r²SCAN+U run on CsCrAs2O7 in P21/c finished: crystallographic density D_x = 4.42 g/cm3
r²SCAN+U run on KZnFeF6 in Imma finished: mean atomic volume = 15.4 A^3/atom
r²SCAN+rVV10 run on Y6TeSe5 in C2/m finished: elastic constant C44 = 64.0 GPa, elastic constant C55 = 63.7 GPa, elastic constant C66 = 38.0 GPa, elastic constant C15 = -32.6 GPa, elastic constant C25 = 34.2 GPa, elastic constant C35 = 1.2 GPa
r²SCAN run on monoclinic KMg2AlF8 in C2/m, monoclinic finished: hole effective mass along the a axis = 2.1 m_0, hole eff. mass (b direction) = 27 m_0
r²SCAN run on tetragonal Ta2B (ditantalum boride) in I4/mcm, tetragonal finished: electron occupation of the 5d subshell per tantalum atom = 3.9, tantalum 5d band centre (filled states only, Fermi level at zero) = -2.65 eV, electron occupation of the 2p subshell per boron atom = 2.6, boron 2p band centre (filled states only, Fermi level at zero) = -3.46 eV
r²SCAN run on AlB2-type manganese diboride finished: plasma frequency = 2.61 eV, Fermi-surface rms average of v_F = 5.35 ×10⁵ m/s, ρ_0λ product = 39.5 ×10⁻¹⁶ Ω m², min. plasma freq. = 2.60 eV, Drude plasma energy (maximum over directions) = 2.62 eV, ρλ along the most favorable axis = 38.7 ×10⁻¹⁶ Ω m²
r²SCAN run on tetragonal Y2NiAl4Ge2 in I4/mmm, tetragonal finished: ⟨ε_2^inter⟩ (800–2500 nm) = 18
r²SCAN run on CaWO4 in P21/c finished: average electron effective mass = 0.57 m_0